1. 4H-SiC in P63mc, Pt_Si defect, 4H polytype, charge +1, spin 1/2, on the hexagonal site of Si, about Cs symmetry, nucleus: C with 3 Si at 1.88 to 1.91 Å and 1 Pt at 2.01 Å, 2.01 Å from the atom with the most spin, mean of 2 alike: HSE06 principal ¹³C hyperfine coupling constant of smallest magnitude -3.57 MHz, intermediate-magnitude principal value of the ¹³C hyperfine tensor -4.83 MHz, largest-magnitude principal value of the ¹³C hyperfine tensor 20.0 MHz, core-polarization contribution to the ¹³C isotropic hyperfine coupling constant -7.62 MHz